DFT results

Within GGA-PBEsol, orthorhombic Ti₃SnO₈ in Immm (remark: doubtful: the cell and its end members may not have kept one structure) is found to have a mixing enthalpy with respect to P42/mnm SnO₂ and P42/mnm TiO₂ of 28.56 meV/atom.
Within MS-B86bl, TiSn3O8 in Immm is found to have a mixing enthalpy with respect to P42/mnm SnO₂ and P42/mnm TiO₂ of 22.17 meV/atom.